DFT results

Compound & Symmetry & Theory & Indium 5s occupation number per atom & Centroid of the occupied In 5s PDOS (E$_F$ = 0) [eV] & Indium 5p occupation number per atom & Tellurium 5s occupation number per atom & Centroid of the occupied Te 5s PDOS (E$_F$ = 0) [eV] & Tellurium 5p occupation number per atom \\
\hline
In$_3$Te & P6$_3$/mmc, hexagonal & r²SCAN+rVV10 & 1.5 & -4.35 & 1.5 & 1.8 & -11.22 & 4.1 \\